DFT results

According to DD-PBE0 on HSE06 geometries, Ni on the Ga site ($\mathrm{Ni_{Ga}}$) in beta-Ga$_{2}$O$_{3}$ (charge 0, spin 1/2, on the Ga site with 6 O at a mean 2.00 Å, about C1 symmetry, nucleus: Ni with 6 O at 1.89 to 2.12 Å, part of the defect and with the most spin) (remark: transition-metal guests' couplings missed their lab check; much of the isotropic part may be the PAW potential's error; the orbital term is left out, and may be large) has an isotropic ⁶¹Ni hyperfine interaction of 57.7 MHz. At the HSE06 level, Ni in an interstitial position ($\mathrm{Ni_{i}}$) in m-HfO$_{2}$ (charge +3, spin 1/2, about C1 symmetry, nucleus: Ni with 4 O at 1.83 Å and 2 Hf at 2.56 to 2.61 Å, part of the defect and with the most spin) (remark: transition-metal guests' couplings missed their lab check; much of the isotropic part may be the PAW potential's error; the orbital term is left out, and may be large) shows an isotropic ⁶¹Ni hyperfine interaction of -116 MHz.